First-principles data

DFT-HSE06 gives the tetragonal YNbSi(100) surface (I4/mmm, #139) (thickness t = 7.9 Å) (remark: doubtful: it includes the strain energy of another functional's geometry) a surface formation energy of 1.91 J m⁻².